Simulation summary

Within r2SCAN-L, Li2RbTlTeSe in Pm (superlattice with a 2 + 2 repeat) (remark: doubtful) is found to have a CBM effective mass of 0.41 mₑ.

Within DFT-HSE06, ordered Sr0.5Ca0.5O in P-3m1 (superlattice with a 3 + 3 repeat) is found to have a CBM effective mass of 0.59 mₑ.

Within EV93, HgMgCd4Se4Te2 in Pmm2 (superlattice with a 1 + 1 repeat) is found to have a CBM effective mass of 0.12 mₑ.

Within DFT-r2SCAN, Mg2ZnCdSSe3 in Cm (2 + 2 superlattice) is found to have a CBM effective mass of 0.17 mₑ.

Within DFT-PBEsol, ordered Hg0.5Zn0.5S in Cm is found to have a CBM effective mass of 0.07 mₑ.

CoNbSi in F-43m was studied in DFT-r2SCAN, where its CBM effective mass equals 0.23 mₑ.

Within DFT-PBEsol, ZnCdCa2Se4 in Pmm2 is found to have a CBM effective mass of 0.19 mₑ.

Within DFT-r2SCAN, LiNaTaNbSe6 in Amm2 (2 + 2 superlattice) is found to have a CBM effective mass of 0.93 mₑ.